First-principles data

Crystal; Symmetry; Case; observed; Functional; Remark; Result
ordered In0.25Ga0.5Al0.25Sb0.75As0.25; Amm2; -; -; HSE06; -; heat of formation -0.3 eV atom⁻¹
copper gallium diselenide (CuGaSe2); I-42m; -; CuGaSe2 (I-42d): formation enthalpy -316.6 kJ/mol; r2SCAN+D4; -; heat of formation -0.4 eV atom⁻¹
ordered FrMnBr0.5Cl2.5; Amm2; uniaxially strained by +1.6% along [100]; -; MVS; not the ground state; highest spin moment of any atom 4.547 μB
Ag2Au; I4/mmm; -; -; HSE06; -; calculated band gap 0.0 eV